{"compound": "Pb4CdS5 (lead cadmium sulfide)", "space_group": "I4", "method": "TM", "conduction-band effective mass [m0]": 0.23}
{"compound": "CdIn2GeN4", "space_group": "I-42m", "system": "neutral Cd_i, 32 atoms per supercell", "method": "r²SCAN", "displacement d_max of the most displaced host atom [Å]": 1.236}
{"compound": "ZrRu2Si2 (zirconium ruthenium silicide)", "space_group": "I4/mmm", "system": "(1 0 0) surface, 6.1-Å-thick slab", "method": "vdW-DF2", "WF [eV]": 4.9}
{"compound": "Pb2ZnO2Cl2", "space_group": "C2/m", "system": "two-dimensional structure, 2-layer", "method": "TASK", "E_vac − E_CBM [eV]": 1.5}
{"compound": "Pd-Al compound Pd5Al3", "space_group": "Pbam", "system": "Ga_Al (8-fold site), substituted fraction x = 1/12", "method": "HSE", "ΔE_sub [eV]": 0.6}
{"compound": "Ti-Mo-Ru-Co compound Ti3MoRuCo", "space_group": "P4mm", "system": "vanadium-on-molybdenum substitution, substituted fraction x = 1/4", "method": "r²SCAN", "mean density of states in a window of roughly ±0.4 eV centred on EF [states/eV per atom]": 0.794}
{"compound": "Ir-Co compound IrCo", "system": "film with its surfaces parallel to the (010) planes, ~8 Å thick ({0001} of the parent hexagonal lattice), outermost Co replaced by Pt", "method": "GGA-PBEsol", "WF [eV]": 5.6}
{"compound": "Y2PdCu3Ga4", "space_group": "C222", "system": "Si substituting for Ga (site 3 of 3), 1 in 12", "method": "r²SCAN", "unit cell dimension a [Å]": 5.796, "b-axis length [Å]": 5.807, "cell parameter along the c axis [Å]": 10.12, "⟨d⟩ from the doped site to its 5 NNs [Å]": 2.377, "lattice volume change on a per-atom basis [%]": -0.661}
{"compound": "InAl8", "space_group": "I4/mmm", "system": "(100) surface, 4.4 Å film", "method": "HSE", "theoretical energy band gap [eV]": 0.0}
{"compound": "CoNi2B (cobalt nickel boride)", "space_group": "Cmcm", "method": "HSE", "theoretical energy band gap [eV]": 0.0}
{"compound": "Sc-Cu-Zn compound Sc2Cu2Zn3", "space_group": "C2/m", "method": "r²SCAN", "unit cell dimension a [Å]": 9.048, "b-axis length [Å]": 4.124, "cell parameter along the c axis [Å]": 6.351, "volumetric mass density [g/cm3]": 6.234, "average distance from each atom to its closest neighbor [Å]": 2.539, "interaxial angle β in the conventional cell [deg]": 111.8}
{"compound": "Fe-Pt compound Fe3Pt", "space_group": "R-3m", "method": "r²SCAN", "unit cell dimension a [Å]": 8.320, "cell parameter along the c axis [Å]": 2.616}
{"compound": "Sr2CeO4", "space_group": "Pbam", "system": "Na substituting for Sr, 1 in 8", "method": "EV93", "theoretical widest gap in the density of states around EF [eV]": 2.199, "theoretical HOMO-LUMO energy gap ΔEHL [eV]": 0.000}
{"compound": "Sr-Ca-Al compound SrCa2Al", "space_group": "P4/mmm", "system": "(1 1 0) surface, 8.0-Å-thick slab", "method": "vdW-DF3-opt2", "mean density of states in a window of roughly ±0.2 eV centred on EF [states/eV per atom]": 1.061}
{"compound": "Mg2HgZnTe4 (magnesium mercury zinc telluride)", "space_group": "P3m1", "system": "(11-20) surface, 9.0-Å-thick slab", "method": "GGA-PBEsol", "E_vac − E_CBM [eV]": 3.8}
{"compound": "RhPtCu6", "space_group": "P4/mmm", "method": "r²SCAN", "mean density of states in a window of roughly ±0.4 eV centred on EF [states/eV per atom]": 0.648}